Computed values

## TiAlN2 [I41/amd], Ar migration by the interstitial mechanism, at rest Ar takes a site of N and pushes that atom out, in the slowest direction, along [001]
r2SCAN+rVV10 + harmonic transition-state theory on rescaled r2SCAN geometries and vibrations results
remark: not checked against measurements; the small cell strains the interstitial, raising its energy; the small cell strains the saddle, raising its energy; most of the impurity would be trapped at vacancies, so a measured diffusivity would be lower
log10 diffusivity (m²/s, T = 100 °C): -40.7
log10 diffusivity (m²/s, T = 400 °C): -25.4
log10 diffusivity (m²/s, T = 800 °C): -18.4
activation energy for diffusion from the Arrhenius slope at 400 °C: 2.53 eV
log10 D0 (D0 in m²/s, T = 400 °C): -6.5

## a-In–Ga–Zn–O with cation ratio In:Ga:Zn = 3:1:1, O atom (bonded to 2 In and 1 Ga at 1.91 to 2.28 Å), defect-free, quenched sample 7
r2SCAN results
remark: such values missed their lab check; a learned potential made the glass
¹⁷O NMR quadrupolar coupling parameter C_Q: 4.97 MHz
ηQ: 0.37